rock-salt InSe by PBEsol with the coupling to phonons → Sommerfeld coefficient 4.49 mJ/(mol K²)
AgSr4Dy4Cu2AuTe6Se6 in Pm, #6, temperature: 300 by Boltzmann equation in PET-OMat, on a structure that the potential relaxed and DFT didn't → average phonon thermal conductivity at room temperature from Boltzmann transport with an ML potential 0.46 W/m·K, lattice thermal conductivity (LTC) along the highest-LTC direction, MLFF-based BTE, 300 K 0.70 W/m·K, Boltzmann-transport lattice thermal conductivity κ_l along the poorest-conducting direction at room temperature from a machine-learned force field 0.28 W/m·K, κ_L anisotropy (max/min) at room temperature from the phonon BTE with an ML potential 2.49, mean lattice contribution to the thermal conductivity at room temperature with all elements monoisotopic (Boltzmann equation, machine-learnt potential) 0.46 W/m·K, MLIP-predicted mean relative line width of the phonon modes at room temperature from the Peierls-Boltzmann equation 5.90 %
Li2Mg12ScAlO16 in R-3m, #166 by r²SCAN+rVV10 → G 125 GPa, elastic modulus 299 GPa
YScTe2Se2 in P2_1/c, #14 by r²SCAN → cell volume per atom 28 Å³ per atom